Computed values

| Formula | Symmetry | Case | Theory | Electron affinity [eV] |
|---|---|---|---|---|
| Si3CGe2 | Imm2 | (100) facet, t_film = 9.0 Å | PBEsol | 4.85 |
| Sb2S3 | R-3m | sheet, 1 layer | HSE06@PBE | 4.86 |
| AlAs | - | (10-10) film, about 14 Å thick | HSE06 | 3.65 |
| Sr3P4 | Fdd2 | (010) facet, t_film = 12.9 Å | PBEsol | 2.40 |
| CdMnCl4 | P2/m | atomically thin sheet, 1 monolayer | LDA | 4.85 |
| SrCa2F6 | - | thin film exposing the (110) face, roughly 10 Å in thickness, corresponding to a {111} face of the cubic parent | PBE | 1.42 |
| YNbO4 | P21 | (100) surface, 5.1 Å film | PBEsol | 4.04 |
| MgZnSe2 | P3m1 | (11-20) facet, t_film = 10.4 Å | revPBE+D3 | 3.61 |